At the r²SCAN on HSE06 geometries level, the Tc_{Mg} defect in B1 magnesium oxide (charge +1, spin 1, about D4h symmetry, nucleus: O with 1 Tc at 2.05 Å and 5 Mg at 2.14 to 2.19 Å, 2.05 Å from the atom with the most spin, mean of 2 alike) (remark: in a test radical the isotropic part was over 25% off the all-electron value) shows an a_iso(¹⁷O) of -6.95 MHz and an A_dip(¹⁷O) (A∥ = A_iso + 2A_dip) of 3.94 MHz.
At the DD-PBE0 on HSE06 geometries level, the O_{i}-Zr_{Hf} associate in monoclinic hafnia (charge -1, spin 1/2, about C1 symmetry, nucleus: O with 2 Hf at 2.04 to 2.14 Å and 1 Zr at 2.06 Å, 2.52 Å from the atom with the most spin) (remark: this charge is never the stable one) shows an a_iso(¹⁷O) of -7.51 MHz, an A_dip(¹⁷O) (A∥ = A_iso + 2A_dip) of -5.71 MHz, an electric quadrupole interaction constant eQV_zz/h of O-17 of 0.98 MHz and a N↑ − N↓ in the atom's Voronoi cell of 0.031 electrons.
At the r²SCAN on HSE06 geometries level, Al on Zr's site next to N on O's site in HfZrO4 (space group Pc) (polar orthorhombic phase, Hf and Zr in alternate (001) planes, charge +1, spin 1/2, on the O site with 1 Hf and 2 Zr at a mean 2.11 Å, about C1 symmetry, nucleus: O with 2 Hf at 2.03 to 2.13 Å and 1 Zr at 2.11 Å, 2.61 Å from the atom with the most spin) (remark: in a test radical the isotropic part was over 25% off the all-electron value) shows an a_iso(¹⁷O) of -10.0 MHz and an A_dip(¹⁷O) (A∥ = A_iso + 2A_dip) of -5.43 MHz.
At the PBEsol on HSE06 geometries level, Bi on Zr's site in monoclinic ZrO2 (space group P21/c) (charge 0, spin 1/2, about C1 symmetry, nucleus: O with 3 Zr at 2.16 to 2.24 Å and 1 Bi at 2.27 Å, 2.27 Å from the atom with the most spin) (remark: this charge is never the stable one) shows an a_iso(¹⁷O) of -41.5 MHz, an A_dip(¹⁷O) (A∥ = A_iso + 2A_dip) of -19.9 MHz, an electric quadrupole interaction constant eQV_zz/h of O-17 of -2.31 MHz and a N↑ − N↓ in the atom's Voronoi cell of 0.128 electrons.